{"formula": "SnSi4C", "sg": "P3m1", "case": "-3% biaxial strain in the (0001) plane, other dimensions held", "xc": "hybrid DFT (HSE06)", "calculated energy band gap [eV]": 0.00}